compound	symmetry	functional	magnetic moment per atom [Bohr magnetons per atom]
AuGaSn	P4/nmm	DFT-r2SCAN	0.00
monoclinic Ba₂CoMnO₆	P2/c	r²SCAN+U	0.00
Nb2CuGa3	Cmcm	DFT-r2SCAN	0.00
CaPt2B	P6222	DFT-PBE	0.00
cubic Nb₄Co₂C	Fd3̄m	DFT-r2SCAN	0.51
tetragonal GdO(OH)	P4̄2₁m	DFT-r2SCAN	0.00
monoclinic Li₂MgO₂	P2₁/c	DFT-r2SCAN	0.00
orthorhombic Cs₄MgCdSe₄	I222	r²SCAN+rVV10	0.00
monoclinic Li₂Mn₃CrO₈	C2/m	DFT-r2SCAN	0.50
hexagonal TaPtZn	P6₃/mmc	DFT-PBE	0.00
MgPdBr6	Fdd2	r²SCAN+rVV10	0.00
monoclinic RbCuFeF₇	C2	r²SCAN+U	0.00